Calculated properties

[HSE06 hybrid DFT] (010) MnMo2V6 surface (C2/m), thickness t = 8.5 Å (remark: doubtful: it includes the strain energy of another functional's geometry): surface formation energy = 2.9 J/m²
[r2SCAN+rVV10] (10-11) Ni6VGe6 surface (P6/mmm), thickness t = 7.5 Å: net magnetic moment μ = 0.4 μB/atom
[r2SCAN+D3(BJ)-ATM] (0001) Rh9TaPu2 surface (P-3m1), thickness t = 13.6 Å: calculated band gap = 0.0 eV
[r2SCAN+SOC] Sn6CuAu7Pd2 (Pm), gold-site silver (AgAu) (site 6 of 7), 1/14 substitution (remark: doubtful: it includes the strain energy of another functional's geometry): substitution energy = 0.1 eV
[r2SCAN meta-GGA] (11-20) NiPt2PdGe2 surface (P3m1), thickness t = 4.0 Å: surface formation energy = 1.4 J/m²
[HSE03] La4Te3S (R-3m), lanthanum-site yttrium (YLa) (next to 6 Te), 1/16 substitution: density of states N(E) averaged over approximately EF ± 0.4 eV = 0.497 states/eV per atom
[DFT (PBEsol)] Zn3Cu2Sc2 (C2/m): enthalpy of formation = -0.3 eV atom⁻¹
[HSE06 hybrid DFT] MgZn2Sn5O8 (Pmm2) (remark: doubtful: it includes the strain energy of another functional's geometry): formation energy referenced to the P4mm phases of Mg3Sn5O8 and Zn3Sn5O8 = -1.282 meV atom⁻¹
[vdW-DF3-opt2] (110) RhKCs2F6 surface (Fm-3m), thickness t = 12.7 Å (remark: doubtful: it includes the strain energy of another functional's geometry): surface formation energy = 0.5 J/m²
[DFT-LDA] HfNbCSn, (10-10)-oriented film, thickness of about 8 Å, with substitution of the outermost Sn by Pb: density of states N(E) averaged over approximately EF ± 0.2 eV = 0.741 states/eV per atom
[r2SCAN meta-GGA] anticotunnite lithia, lithium-site rhenium (ReLi) (3-fold site), 12.5% Re substitution: average bond length at the dopant site (3 nearest neighbors) = 2.122 Å, atomic volume change ΔΩ/Ω0 = 21.78 %
[r2SCAN-L] RhRuMgSi (F-43m), silicon-site tin (SnSi), 1/8 substitution (remark: doubtful: it includes the strain energy of another functional's geometry): substitution energy = 1.0 eV